Compound, Space group, System, Method, Average DOS within approximately ±0.2 eV of the Fermi level [states/eV per atom]
InSn₅, -, "slab cut parallel to the (010) plane, about 14 Å thick ({110} on the underlying tetragonal axes), with Ge for the outermost Sn", AM05, 0.466
Pt₂ZnGa₂, P4/mbm, "(1 0 0) slab, 3.5 Å film", HSE06, 0.469